zinc- and oxygen-doped cubic rocksalt Al₀.₇₅Sc₀.₂₅N (4.17% of cation sites and 4.17% of anion sites, respectively), 0 GPa, Al₃₄Sc₁₂Zn₂N₄₆O₂ quasirandom supercell, single configuration | r2SCAN meta-GGA (remark: not checked against measurements) | lattice constant a: 4.187 Å
rutile TiO2 with 3 Te for Ti in 8 formula units, one quasi-random cell, stress-free, space group C2, the ideal rutile cell's axes a ≤ b | DFT-LDA (remark: not checked against measurements) | lattice constant a: 4.760 Å | lattice constant b: 4.760 Å | lattice constant c: 3.083 Å | volume per formula unit: 34.89 Å³ | largest deviation of a cell angle from 90°: 2.5 degrees
Pca2₁ HfO₂ with Lu on 3.12% and Nb on 3.12% of the cation sites, 0 GPa, Hf₃₀LuNbO₆₄ quasirandom supercell, single configuration | DFT (PBEsol) (remark: not checked against measurements) | lattice constant a: 5.231 Å | lattice constant b: 5.019 Å | lattice constant c: 5.045 Å
polar orthorhombic (space group No. 29) Hf₀.₅Zr₀.₅O₂ co-substituted with Y (12.5% of cation sites) and Ge (6.25% of cation sites) plus compensating O-site vacancies (3.12% of O sites), 0 GPa, Hf₁₃Zr₁₃Y₄Ge₂O₆₂ quasirandom supercell, single configuration | DFT-LDA (remark: not checked against measurements) | lattice constant a: 5.186 Å | lattice constant b: 5.039 Å | lattice constant c: 5.058 Å